When wurtzite BAs (P6$_3$mc) (at 4 GPa) is calculated with WC, the calculated smallest direct gap is 2.292 eV. Experiment gives BAs (F-43m) at ambient pressure a smallest direct gap of 4.12 eV (298 K, ellipsometry).
When trigonal Bi1 K3 O9 Ta2 (P$\bar{3}$m1) (+2.25% biaxial strain in the (0001) plane) is calculated with MACE-MPA-0 (machine-learned potential) (remark: without LO-TO splitting), the highest zone-center phonon is 770 cm⁻¹.
We ran DFT-PBEsol on tetragonal ordered ZrCuAgIn$_{0.5}$Al$_{0.5}$ (P$\bar{4}$m2) and found that its bulk modulus is 130 GPa.
When half-Heusler ScPdBi (F-43m) is calculated with DFT-r2SCAN, the formation energy is -0.92 eV per atom.